DFT results

Compound, Method, Result
Fd-3m LaMg2(111) on Fd-3m ZrW2(111), r²SCAN+rVV10, work of separation 3.54 J/m²; shortest distance across 2.85 Å; contact potential -1.23 eV
solid solution of titanium in silver at a temperature of 450 K, r²SCAN, free energy of segregation to grain boundaries -0.051 eV; segregation energy at the deepest site -0.080 eV; volume added per dissolved atom 0.400 Å³